Q: What does r2SCAN meta-GGA give for Ba substituting for Sr in SrPt2 (Fd-3m) (1 in 8)?
A: The electronic density of states near the Fermi level (within about 0.4 eV) is 0.521 states/eV per atom.

Q: What does r2SCAN meta-GGA give for Si substituting for P (4-fold site) in AlB2P2As (Cm) (under +3% of biaxial strain in the (10-10) plane (on the ordered crystal's own axes), 1 in 8)?
A: The electronic density of states near the Fermi level (within about 0.4 eV) is 0.160 states/eV per atom.